Computed values

[MACE-MPA-0 (machine-learned potential)] Ti5Ge3Se (space group P6_3/mcm, No. 193): shear modulus (VRH average) = 75.65 GPa, E_VRH = 195.2 GPa, C11 = 271.6 GPa, C12 = 112.1 GPa, C13 = 102.2 GPa, C33 = 226.8 GPa
[PET-OMat-S (machine-learned potential)] Sc2InSe (space group P63/mmc): shear modulus (VRH average) = 29.48 GPa, E_VRH = 77.06 GPa, C11 = 91.01 GPa, C12 = 47.27 GPa, C13 = 55.00 GPa, C33 = 106.3 GPa
[MACE-MPA-0 (machine-learned potential)] MnFe14Al (space group Cmmm, No. 65): shear modulus (VRH average) = 86.88 GPa, E_VRH = 222.8 GPa, Poisson's ratio (Hill) = 0.282, vL (polycrystal) = 6.138 km/s, shear sound speed (polycrystalline) = 3.381 km/s, Debye temperature from elastic constants = 492.8 K
[PET-OMat-S+D3(BJ) (machine-learned potential)] CsKPb2As2 (space group P3m1, No. 156): shear modulus (VRH average) = 12.55 GPa, E_VRH = 31.82 GPa, C11 = 39.59 GPa, C12 = 18.85 GPa, C13 = 13.57 GPa, C33 = 35.38 GPa